Simulation summary

Ti₃Hf₂C₂N₃ in No. 139, +1.6% biaxial strain parallel to (001)
functional: PET-OMat-S (machine-learned potential)
average volume per atom: 11 Å^3/atom

CoPt₂Ni in No. 65
functional: DFT (PBE)
near-Fermi-level density of states (DOS, window half-width ≈ 0.2 eV): 1.277 states/eV per atom
Fermi velocity averaged over the Fermi surface: 2.951 10⁵ m/s
spin polarisation of the electronic states near the Fermi level: -65.70 %
highest spin moment of any atom: 1.947 Bohr magnetons

Li2SiWO6 in P4/m
functional: r2SCAN meta-GGA
average volume per atom: 9 Å^3/atom

AlBSb₂ in No. 160, under 3 GPa
functional: DFT (PBEsol)
lattice parameter a: 3.933 Å
cell length c: 20.13 Å
calculated density: 5.197 g cm⁻³
average distance from each atom to its closest neighbor: 2.358 Å

W₃Mo₃Co₇ in No. 160, uniaxial strain ∥ [0001]: +1%
functional: DFT (PBEsol)
near-Fermi-level density of states (DOS, window half-width ≈ 0.4 eV): 1.144 states/eV per atom
spin polarisation of the electronic states near the Fermi level: -5.13 %
highest spin moment of any atom: 0.921 Bohr magnetons
strain-induced change in total energy: 1.850 meV/atom
uniaxial stress (tension positive): 4.829 GPa

BePdF₆ in No. 148, -2.4% biaxial strain parallel to (0001)
functional: DFT (PBE)
average volume per atom: 10 Å^3/atom

Li₂NbSbO₆ in No. 146, R3 chemical order, 77% hetero-pairs
functional: DFT-LDA
ΔE relative to the R3 ordered structure (46% unlike pairs): -36.07 meV/atom

YScNb₂O₈ in No. 3, +1.5% biaxial strain parallel to (001)
functional: DFT (PBEsol)
CBM effective mass: 2.72 m_0